Calculations on cleavage through a sheet of interstitial O in the (10-10) plane of GaN (space group P63mc) (wurtzite structure, 1.51 O per nm² or 1 per 4 primitive cells of the plane, neutral cell, cut between atomic planes 1.84 Å apart, with Ga and N outermost on both sides) with r²SCAN+rVV10 on r²SCAN geometries (remark: not checked against measurements) yield a change in the rigid work of separation per O atom (from the pure crystal's) of -1.51 eV, a peak traction (in rigid separation, estimated at r2SCAN's peak opening) of 36.3 GPa and a relative change in the peak traction (from the pure crystal's, estimated at r2SCAN's peak opening) of -5.8 %.